- the fourth transition state in the aqueous cleavage of the Hf-O bond of Hf(OSiH3)2(OH)-OSiH3 (a cluster model of a silicate of Hf) by HF2⁻, 3 further explicit waters, etchant at 1 mol/L, a path on which the metal first binds the new group; at this point: Hf-O breaks: B3LYP-D4/C-PCM Hf–O distance to the leaving group 3.300 Å, imag. freq. (abs. value) 81 cm⁻¹
- third transition state of the Hf-O cleavage reaction in the aqueous etching of HfO2 by H3PO4 (modeled with the HfF3-OHf(OH)3 cluster), 3 further explicit waters, etchant at 1 mol/L, a path on which the metal first binds the new group; at this point: Hf-O breaks: B3LYP-D4/C-PCM Hf–O distance to the leaving group 3.228 Å, imag. freq. (abs. value) 85 cm⁻¹
- first transition state in the aqueous cleavage of the Hf-O bond of Hf(OSiH3)2(OH)-OSiH3 (a cluster model of a silicate of Hf) by HCl, 3 further explicit waters, etchant at 1 mol/L, its parts already together, a path on which the metal first binds the new group; at this point: Hf-Cl forms: B3LYP-D4/C-PCM Hf–O distance to the leaving group 2.011 Å, imag. freq. (abs. value) 56 cm⁻¹, length of the forming Hf–Cl bond 3.326 Å, angle θ between the incipient bond and the bond to the leaving group (LG) 78 degrees
- reactant adduct in the vapor-phase protolysis step Hf(CH3O)4 + CH3CH2OH → Hf(CH3CH2O)(CH3O)3 + CH3OH, spin singlet: ωB97X-D3(BJ) length of the Hf–O bond that is cleaved in the reaction 2.01 Å, Mayer bond index of the Hf-O bond that the reaction cleaves 0.84, length of the H–O bond that is cleaved in the reaction 0.97 Å, Mayer bond index of the H-O bond that the reaction cleaves 0.91, Hf-O bond distance (bond that forms during the reaction) 2.37 Å, MBO of the Hf–O bond that forms in the reaction 0.30
- gas-phase reaction Hf(N(CH3)2)4 + C6H5OH → Hf(OC6H5)(N(CH3)2)3 + HN(CH3)2, second reactant: a molecular model of a phenolic hydroxyl; surface modeled: an oxidised carbon mask, or a resist: ωB97X-D3(BJ) d(Hf–O) of the new bond in the first product 2.00 Å, MBO(Hf–O) for the new bond in the first product 0.91, Hirshfeld partial charge on the Hf atom of the first product 0.73 e, H–N internuclear separation for the new bond in the second-listed product 1.01 Å, Mayer bond order of the new H-N bond in the second product 0.98
- protonolysis reaction HfH3(CH3O)(g) + H2(g) → HfH4(g) + CH3OH(g): ωB97X-D3(BJ) first reactant's reacting Hf–O bond length 1.88 Å, Mayer bond order of the first reactant's reacting hafnium–oxygen bond 1.14, Hf Hirshfeld charge (first reactant) 0.73 e, d(H–H) of the reacting bond in the second reactant 0.76 Å, Mayer bond order of the reactive hydrogen–hydrogen bond in reactant 2 1.00